DFT results

Q: What does r2SCAN give for orthorhombic SrAg3Au [Cmcm]?
A: The colour CIELAB (L*) is 86, the colour CIELAB (a*) is -4, the colour CIELAB (b*) is 8 and the colour CIELAB (C*) is 9.

Task: estimate the r2SCAN result for cubic SrPd4In [F-43m].
Answer: colour CIELAB (L*) 83, colour CIELAB (a*) -1, colour CIELAB (b*) -1 and colour CIELAB (C*) 1

Task: estimate the r2SCAN result for tetragonal LaPdAlN [P4/nmm].
Answer: colour CIELAB (L*) 61, colour CIELAB (a*) 1, colour CIELAB (b*) 5 and colour CIELAB (C*) 5

Task: estimate the r2SCAN result for rhombohedral SrRhSi2 [R-3m].
Answer: colour CIELAB (L*) 68, colour CIELAB (a*) 1, colour CIELAB (b*) 3 and colour CIELAB (C*) 4

Q: What does r2SCAN give for orthorhombic Zr3Rh4P4 [Immm]?
A: The colour CIELAB (L*) is 76, the colour CIELAB (a*) is 1, the colour CIELAB (b*) is 1 and the colour CIELAB (C*) is 1.

Q: What does r2SCAN give for Ca2PtGa7 [P-4m2]?
A: The colour CIELAB (L*) is 82, the colour CIELAB (a*) is -2, the colour CIELAB (b*) is -1 and the colour CIELAB (C*) is 3.

Q: What does r2SCAN+rVV10 give for orthorhombic KU2Se6 [Immm]?
A: The colour CIELAB (L*) is 65, the colour CIELAB (a*) is 1, the colour CIELAB (b*) is 2 and the colour CIELAB (C*) is 2.

Q: What does r2SCAN give for YPd4Ga8 [I4/mmm]?
A: The colour CIELAB (L*) is 82, the colour CIELAB (a*) is 0.00, the colour CIELAB (b*) is 4 and the colour CIELAB (C*) is 4.

Q: What does r2SCAN give for orthorhombic Sc3Au2Ga3 [Cmcm]?
A: The colour CIELAB (L*) is 74, the colour CIELAB (a*) is 2, the colour CIELAB (b*) is 2 and the colour CIELAB (C*) is 4.

Task: estimate the r2SCAN result for orthorhombic Ca3Mg9Zn2 [Immm].
Answer: colour CIELAB (L*) 90, colour CIELAB (a*) 1, colour CIELAB (b*) 4 and colour CIELAB (C*) 4

Q: What does r2SCAN give for rhombohedral Hf5Al2C3 [R-3m]?
A: The colour CIELAB (L*) is 72, the colour CIELAB (a*) is 5, the colour CIELAB (b*) is 1 and the colour CIELAB (C*) is 5.

Q: What does r2SCAN give for orthorhombic YSc5Al6 [Immm]?
A: The colour CIELAB (L*) is 82, the colour CIELAB (a*) is -1, the colour CIELAB (b*) is 4 and the colour CIELAB (C*) is 4.

Q: What does r2SCAN give for trigonal La2Au6Sn [P-3m1]?
A: The colour CIELAB (L*) is 82, the colour CIELAB (a*) is -2, the colour CIELAB (b*) is 6 and the colour CIELAB (C*) is 6.

Task: estimate the r2SCAN+rVV10 result for AgRh2Te4 [Fd-3m].
Answer: colour CIELAB (L*) 74, colour CIELAB (a*) 1, colour CIELAB (b*) 3 and colour CIELAB (C*) 3

Task: estimate the r2SCAN result for orthorhombic HfCuAu2 [Pmmn].
Answer: colour CIELAB (L*) 77, colour CIELAB (a*) 1, colour CIELAB (b*) 6 and colour CIELAB (C*) 6

Q: What does r2SCAN give for rhombohedral Zr2Nb3W [R-3m]?
A: The colour CIELAB (L*) is 83, the colour CIELAB (a*) is -1, the colour CIELAB (b*) is -1 and the colour CIELAB (C*) is 1.

Q: What does r2SCAN give for monoclinic Y2Al2Ge3 [C2/m]?
A: The colour CIELAB (L*) is 75, the colour CIELAB (a*) is 0.00, the colour CIELAB (b*) is 1 and the colour CIELAB (C*) is 1.

Task: estimate the r2SCAN result for tetragonal CaLaS2 [P4/mmm].
Answer: colour CIELAB (L*) 38, colour CIELAB (a*) -2, colour CIELAB (b*) 11 and colour CIELAB (C*) 11

Q: What does r2SCAN give for tetragonal NbVSi2As2 [P4mm]?
A: The colour CIELAB (L*) is 77, the colour CIELAB (a*) is -1, the colour CIELAB (b*) is -3 and the colour CIELAB (C*) is 3.

Q: What does r2SCAN give for Sc3Ge2S [Immm]?
A: The colour CIELAB (L*) is 70, the colour CIELAB (a*) is 1, the colour CIELAB (b*) is -1 and the colour CIELAB (C*) is 1.

Task: estimate the r2SCAN result for tetragonal CaHf2Pt2 [I4/mmm].
Answer: colour CIELAB (L*) 70, colour CIELAB (a*) 5, colour CIELAB (b*) 0.00 and colour CIELAB (C*) 5

Task: estimate the r2SCAN result for trigonal Sc3Ni4Sn2 [P-3m1].
Answer: colour CIELAB (L*) 72, colour CIELAB (a*) 4, colour CIELAB (b*) -1 and colour CIELAB (C*) 4

Task: estimate the r2SCAN result for VMo4 [C2/m].
Answer: colour CIELAB (L*) 81, colour CIELAB (a*) -1, colour CIELAB (b*) 2 and colour CIELAB (C*) 2

Task: estimate the r2SCAN result for tetragonal LuZrSb [I4/mmm].
Answer: colour CIELAB (L*) 71, colour CIELAB (a*) -1, colour CIELAB (b*) 0.00 and colour CIELAB (C*) 1